Computed values

clean m-HfO2(001), surface Hf atom (bonded to 6 O; 0.9 Å below the adsorbate-free surface's top heavy atom) beside intact adsorbed Ru(EtCp)2, adsorption density 0.95 nm⁻²
functional: PBEsol ΔSCF on r2SCAN+rVV10 geometries
remark: its lab check passed, but had no case like this; the surface is metastable, as it has a lower form; partly dissociated, with a bond stretched by over 18%; a bond of the surface opens; less sure, as electrons probably drifted into a level that the hole pulls down; less sure for a transition metal in a compound
Hf 4f7/2 chemical shift referenced to the substrate's own Hf 4f7/2 line: -0.12 eV